Simulation summary

With rev-vdW-DF2, we obtain for Ti3AlN4(11-20) surface [P3m1] (8.0 Å thick film) (remark: doubtful: it includes the strain energy of another functional's geometry) a specific surface energy of 1.80 J/m².
Calculations on wurtzite AlAs(11-20) surface (8.1 Å thick film) with MS2 (remark: doubtful: it includes the strain energy of another functional's geometry) yield a specific surface energy of 0.80 J/m².
With MACE-MPA-0 (machine-learned potential), we obtain for ScZrCu2(110) surface [P4/mmm] (4.5 Å thick film) a specific surface energy of 1.27 J/m².
With LDA, we obtain for α-PbO2-type SnO2(001) surface (5.2 Å thick film) a specific surface energy of 1.66 J/m².
With PBE, we obtain for ZrN(10-10) surface [P63/mmc] (8.3 Å thick film) a specific surface energy of 2.02 J/m².
With PET-MAD-S 1.6 (machine-learned potential), we obtain for GeP3(10-11) surface [R-3m] (10.3 Å thick film) a specific surface energy of 0.47 J/m².
With r²SCAN, we obtain for the (010) surface of PtPdGe2 [Pmn21] (11.4 Å film) (remark: doubtful: it includes the strain energy of another functional's geometry) a specific surface energy of 1.42 J/m².
With MACE-MPA-0 (machine-learned potential), we obtain for TaNbC2(110) surface [P4/mmm] (6.6 Å thick film) a specific surface energy of 1.81 J/m².
Calculations on the (001) surface of Rh3Te4 [C2/m] (11.8 Å film) with CHGNet 0.3.0 (machine-learned potential) yield a specific surface energy of 0.49 J/m².
With AM05, we obtain for the (110) face of thortveitite (Sc2Si2O7) [C2/m] (15.1 Å thick film) (remark: doubtful: it includes the strain energy of another functional's geometry) a specific surface energy of 0.94 J/m².
Calculations on Cu2ClBr(010) surface [Pmc21] (13.2 Å thick film) with PBE (remark: doubtful: it includes the strain energy of another functional's geometry) yield a specific surface energy of -0.27 J/m².
Calculations on θ-Al2O3(001) surface [C2/m] (10.9 Å thick film) with rigid-ion Morse (force field) yield a specific surface energy of 2.45 J/m². When Al2O3 (phase not stated) is measured, the mean surface energy is 0.905 J/m² (face).
With PBEsol, we obtain for Ti4CN(100) surface [I-4m2] (8.3 Å thick film) a specific surface energy of 2.03 J/m².
With PBEsol, we obtain for InBP2(11-20) surface [R3m] (5.5 Å thick film) (remark: doubtful: it includes the strain energy of another functional's geometry) a specific surface energy of 0.20 J/m².
With rev-vdW-DF2, we obtain for Hf2CN(010) surface [C2/m] (4.9 Å thick film) (remark: doubtful: it includes the strain energy of another functional's geometry) a specific surface energy of 3.88 J/m².
With AM05, we obtain for TlPb(11-20) surface [R-3m] (6.9 Å thick film) (remark: doubtful: it includes the strain energy of another functional's geometry) a specific surface energy of 0.36 J/m².